With r2SCAN + one-dimensional multiphonon theory with HSE06 coupling, we obtain for nitrogen on the oxygen site in θ-Al2O3 (O site in a shell of 4 Al, mean radius 1.93 Å, charge states 0 and -1 with net moments of 1 μB and 0 μB respectively, the 0 state being metastable) (remark: from an extrapolated curve; near or past the s-wave limit, so it only shows fast capture; such values missed their lab check badly, and real capture can be far faster) a direct multiphonon hole capture cross-section at 300 K, charge state -1 of 3.3e-13 cm².

Calculations on sodium on the gallium site in zinc-blende GaAs (overall spin moment 1 μB when the defect charge is -1, 0 μB when it is -2) with r2SCAN + one-dimensional multiphonon theory with HSE06 coupling (remark: from an extrapolated curve; such values missed their lab check badly, and real capture can be far faster) yield a direct multiphonon hole capture cross-section at 300 K, charge state -2 of 1.1e-14 cm².

With HSE06 + one-dimensional multiphonon theory, we obtain for cadmium on the zirconium site in monoclinic ZrO2 (overall spin moment 1 μB when the defect charge is -1, 0 μB when it is -2) (remark: one charge is never the lowest (negative U); the carrier changes its orbital on the way; the host also self-traps holes; from an extrapolated curve; near or past the s-wave limit, so it only shows fast capture; such values missed their lab check badly, and real capture can be far faster) a direct multiphonon hole capture cross-section at 300 K, charge state -2 of 1e-13 cm², a direct multiphonon hole capture cross-section at 150 K, charge state -2 of 2.2e-13 cm², a direct multiphonon hole capture cross-section at 450 K, charge state -2 of 6.1e-14 cm², a direct multiphonon hole capture coefficient at 300 K for the defect in charge state -2 of 6.5e-07 cm³/s and an activation energy of the hole capture cross section near 300 K for charge state -2 of -0.03 eV.

Calculations on magnesium on the silicon site paired with germanium on the silicon site in 4H-SiC (first defect on the hexagonal (h) and second on the cubic (k) Si site, net magnetic moment 1 μB when the charge is -1 and 0 μB when it is -2) with r2SCAN + one-dimensional multiphonon theory with HSE06 coupling (remark: the pair isn't bound at some charges; from an extrapolated curve; other routes probably dominate; such values missed their lab check badly, and real capture can be far faster) yield a direct multiphonon hole capture cross-section at 300 K, charge state -2 of 4.3e-16 cm².

With HISS + one-dimensional multiphonon theory with HSE06 coupling, we obtain for interstitial vanadium paired with substitutional gold in Si-I (overall spin moment 2 μB when the defect charge is 0, 3 μB when it is -1) (remark: other routes probably dominate; such values missed their lab check badly, and real capture can be far faster) a σ_n (direct multiphonon, 300 K, q = 0) of 1.1e-19 cm².

Calculations on Sn on Hf's site in HfSiO4 in I41/amd (net spin 1 μB at charge +1 and 0 μB at charge 0) with DD-r2SCAN + one-dimensional multiphonon theory with HSE06 coupling (remark: from an extrapolated curve; such values missed their lab check badly, and real capture can be far faster) yield a direct multiphonon hole capture cross-section at 300 K, charge state 0 of 1.9e-15 cm².

Calculations on a vacancy on the germanium sublattice paired with carbon on the silicon site in zinc-blende Si0.5Ge0.5 (atomically ordered alloy, net magnetization 1 μB/cell (q = -1), 0 μB/cell (q = -2)) with r2SCAN + one-dimensional multiphonon theory with HSE06 coupling (remark: the same atoms are lower as another defect; from an extrapolated curve; other routes probably dominate; such values missed their lab check badly, and real capture can be far faster) yield a direct multiphonon hole capture cross-section at 300 K, charge state -2 of 8e-19 cm².

With r2SCAN + one-dimensional multiphonon theory with HSE06 coupling, we obtain for hafnium on the silicon site paired with carbon on the silicon site in β-Si3N4 (overall spin moment 0 μB when the defect charge is 0, 1 μB when it is -1) (remark: other routes probably dominate; such values missed their lab check badly, and real capture can be far faster) a direct multiphonon hole capture cross-section at 300 K, charge state -1 of 2.6e-23 cm².

Calculations on interstitial fluorine paired with calcium on the hafnium site in baddeleyite-type HfO2 (total magnetic moment 1 μB for q = -2 and 0 μB for q = -3, metastable configuration at q = -2) with r2SCAN + one-dimensional multiphonon theory with HSE06 coupling (remark: one charge is never the lowest (negative U); the host also self-traps holes; from an extrapolated curve; near or past the s-wave limit, so it only shows fast capture; such values missed their lab check badly, and real capture can be far faster) yield a direct multiphonon hole capture cross-section at 300 K, charge state -3 of 3.4e-13 cm².

Calculations on the oxygen self-interstitial paired with phosphorus on the silicon site in α-quartz SiO2 (total magnetic moment 0 μB for q = +1 and 1 μB for q = 0, metastable configuration at q = 0) with HSE06 + one-dimensional multiphonon theory (remark: a lower electronic state was found; one vibration describes it poorly; from an extrapolated curve; such values missed their lab check badly, and real capture can be far faster) yield a σ_n (direct multiphonon, 300 K, q = +1) of 1.9e-14 cm², a σ_n (direct multiphonon, 150 K, q = +1) of 4.2e-14 cm², a σ_n (direct multiphonon, 450 K, q = +1) of 1.1e-14 cm², a C_n (300 K, direct multiphonon capture, defect charge q = +1 before capture) of 3.2e-07 cm³/s and an activation energy of the electron capture cross-section near 300 K, charge state +1 of -0.03 eV.

Calculations on silver on the tin site in tetragonal rutile SnO2 (overall spin moment 0 μB when the defect charge is +1, 1 μB when it is 0) with r2SCAN + one-dimensional multiphonon theory with HSE06 coupling (remark: other routes probably dominate; such values missed their lab check badly, and real capture can be far faster) yield a direct multiphonon hole capture cross-section at 300 K, charge state 0 of 8.8e-20 cm².

Calculations on Al on As's site in zinc-blende AlAs in F-43m (net spin 2 μB at charge +2 and 3 μB at charge +1) with r2SCAN + one-dimensional multiphonon theory with HSE06 coupling (remark: one charge is never the lowest (negative U); one charge would lose its carrier to a band; from an extrapolated curve; other routes probably dominate; such values missed their lab check badly, and real capture can be far faster) yield a σ_n (direct multiphonon, 300 K, q = +2) of 7e-23 cm².

Calculations on a vacancy of O next to interstitial H in HfZrO4 in Pc (on the O site with 1 Hf + 2 Zr neighbours at a mean 2.11 Å, net spin 1 μB at charge -2 and 0 μB at charge -3) with HSE06 + one-dimensional multiphonon theory (remark: such values missed their lab check badly, and real capture can be far faster) yield a σ_n (direct multiphonon, 300 K, q = -2) of 1.8e-20 cm², a σ_n (direct multiphonon, 150 K, q = -2) of 1e-22 cm², a σ_n (direct multiphonon, 450 K, q = -2) of 1.8e-19 cm², a C_n (300 K, direct multiphonon capture, defect charge q = -2 before capture) of 1.6e-13 cm³/s and an activation energy of the electron capture cross-section near 300 K, charge state -2 of 0.17 eV.

Calculations on manganese on the yttrium site in C-type Y2O3 (6-coordinate Y site, mean Y–O bond length 2.28 Å, spin-only moments 4 μB (charge 0) and 5 μB (charge -1)) with HSE06 + one-dimensional multiphonon theory (remark: the carrier changes its orbital on the way; other routes probably dominate; depends on where the coupling is taken; such values missed their lab check badly, and real capture can be far faster) yield a σ_n (direct multiphonon, 300 K, q = 0) of 1.9e-20 cm², a σ_n (direct multiphonon, 150 K, q = 0) of 8.9e-21 cm², a σ_n (direct multiphonon, 450 K, q = 0) of 4.1e-20 cm², a C_n (300 K, direct multiphonon capture, defect charge q = 0 before capture) of 3.1e-13 cm³/s and an activation energy of the electron capture cross-section near 300 K, charge state 0 of 0.05 eV.

Calculations on interstitial hydrogen paired with boron on the aluminum site in wurtzite AlN in No. 186 (total magnetic moment 1 μB for q = 0 and 0 μB for q = -1, metastable configuration at q = -1) with HSE06 + one-dimensional multiphonon theory (remark: one charge is never the lowest (negative U); such values missed their lab check badly, and real capture can be far faster) yield a σ_n (direct multiphonon, 300 K, q = 0) of 5.4e-15 cm², a σ_n (direct multiphonon, 150 K, q = 0) of 7.2e-15 cm², a σ_n (direct multiphonon, 450 K, q = 0) of 4.6e-15 cm², a C_n (300 K, direct multiphonon capture, defect charge q = 0 before capture) of 1.1e-07 cm³/s and an activation energy of the electron capture cross-section near 300 K, charge state 0 of -0.01 eV.

Calculations on Al on Ga's site next to a vacancy of O in InGaZnO4 in P2/m (with its cations ordered, on the O site with 1 Ga + 3 In neighbours at a mean 2.15 Å, net spin 1 μB at charge +1 and 0 μB at charge 0, in a metastable form at charge 0) with HSE06 + one-dimensional multiphonon theory (remark: one charge is never the lowest (negative U); the pair isn't bound at some charges; such values missed their lab check badly, and real capture can be far faster) yield a σ_n (direct multiphonon, 300 K, q = +1) of 3.3e-14 cm², a σ_n (direct multiphonon, 150 K, q = +1) of 5e-15 cm², a C_n (300 K, direct multiphonon capture, defect charge q = +1 before capture) of 7.7e-07 cm³/s and an activation energy of the electron capture cross-section near 300 K, charge state +1 of 0.06 eV.

With HISS + one-dimensional multiphonon theory with HSE06 coupling, we obtain for arsenic on the oxygen site in wurtzite ZnO (overall spin moment 2 μB when the defect charge is +1, 1 μB when it is 0) (remark: the carrier changes its orbital on the way; from an extrapolated curve; depends on where the coupling is taken; such values missed their lab check badly, and real capture can be far faster) a direct multiphonon hole capture cross-section at 300 K, charge state 0 of 1.4e-19 cm².

With DD-r2SCAN + one-dimensional multiphonon theory with HSE06 coupling, we obtain for C on O's site next to interstitial H in beta-Ga2O3 in C2/m (on the O site with 3 Ga neighbours at a mean 1.91 Å, net spin 0 μB at charge +3 and 1 μB at charge +2, in a metastable form at charge +3) (remark: it has rearranged away from the named sites; one charge is never the lowest (negative U); the host also self-traps holes; the repulsion is overstated; such values missed their lab check badly, and real capture can be far faster) a direct multiphonon hole capture cross-section at 300 K, charge state +2 of 2.5e-24 cm².

Calculations on vanadium (V, which isn't a vacancy) on Ti's site in anatase TiO2 in I41/amd (net spin 1 μB at charge 0 and 2 μB at charge -1) with HSE06 + one-dimensional multiphonon theory (remark: the host also self-traps holes; from an extrapolated curve; other routes probably dominate; depends on where the coupling is taken; such values missed their lab check badly, and real capture can be far faster) yield a direct multiphonon hole capture cross-section at 300 K, charge state -1 of 5e-23 cm², a direct multiphonon hole capture cross-section at 150 K, charge state -1 of 2.3e-23 cm², a direct multiphonon hole capture cross-section at 450 K, charge state -1 of 2.6e-22 cm², a direct multiphonon hole capture coefficient at 300 K for the defect in charge state -1 of 4.8e-16 cm³/s and an activation energy of the hole capture cross section near 300 K for charge state -1 of 0.07 eV.

Calculations on the carbon self-interstitial in C in No. 227 (total magnetic moment 1 μB for q = -1 and 0 μB for q = -2, metastable configuration at q = -1) with r2SCAN + one-dimensional multiphonon theory with HSE06 coupling (remark: one charge would lose its carrier to a band; other routes probably dominate; such values missed their lab check badly, and real capture can be far faster) yield a σ_n (direct multiphonon, 300 K, q = -1) of 1.4e-20 cm².

Calculations on Ag on Zn's site in zinc-blende ZnSe in F-43m (net spin 1 μB at charge 0 and 0 μB at charge -1) with HISS + one-dimensional multiphonon theory with HSE06 coupling (remark: from an extrapolated curve; such values missed their lab check badly, and real capture can be far faster) yield a direct multiphonon hole capture cross-section at 300 K, charge state -1 of 1.5e-14 cm².

Calculations on cobalt on the titanium site in antiferrodistortive SrTiO3 (total magnetic moment 1 μB for q = 0 and 2 μB for q = -1, metastable configuration at q = -1) with HISS + one-dimensional multiphonon theory with HSE06 coupling (remark: the spin is unsure; a lower electronic state was found; depends on the cell's size; may include a distortion of the host itself; from an extrapolated curve; depends on where the coupling is taken; such values missed their lab check badly, and real capture can be far faster) yield a σ_n (direct multiphonon, 300 K, q = 0) of 1.4e-18 cm².

Calculations on cadmium on the gallium site paired with calcium on the gallium site in wurtzite GaN in No. 186 (overall spin moment 1 μB when the defect charge is +1, 0 μB when it is 0) with HISS + one-dimensional multiphonon theory with HSE06 coupling (remark: the spin is unsure; may be a broken-symmetry spin state; near or past the s-wave limit, so it only shows fast capture; such values missed their lab check badly, and real capture can be far faster) yield a direct multiphonon hole capture cross-section at 300 K, charge state 0 of 3.7e-14 cm².

With HISS + one-dimensional multiphonon theory with HSE06 coupling, we obtain for manganese on the indium site in bixbyite In2O3 in No. 206 (In site in a shell of 6 O, mean radius 2.19 Å, charge states +1 and 0 with net moments of 3 μB and 4 μB respectively, the +1 state being metastable) (remark: from an extrapolated curve; other routes probably dominate; depends on where the coupling is taken; such values missed their lab check badly, and real capture can be far faster) a σ_n (direct multiphonon, 300 K, q = +1) of 1.3e-17 cm².